DFT results

Crystal; Symmetry; System; Theory; Result
monoclinic MgSn₄ZnO₆; Cm; -; HISS; "calculated E_g^dir 1.888 eV; hole conductivity effective mass (directional harmonic mean) 0.564 m_e"
γ-caesium lead iodide; Pnma; -; r2SCAN+D3(BJ); calculated energy band gap 2.86 eV
trigonal KNaTeBr₆; P312; (112̄0)-oriented surface, 11.0 Å thin film; HISS; calculated energy band gap 2.23 eV
rhombohedral AlNbC₂; R3̄m; (101̄0)-oriented surface, 9.0 Å thin film; mBEEF; workfunction 4.54 eV